First-principles data

r2SCAN predicts that the V_Ni–I complex in Ni₂Al₃ [P3̄m1, #164] (4 Ni and 5 Al around I, with one Al hop giving V_Al + Al_Ni) has a minimum I-Ni distance of 2.42 Å, a minimum I-Al distance of 2.82 Å and a d(I–V_Al) with the vacancy at the nearest ideal Al site of 0.29 Å.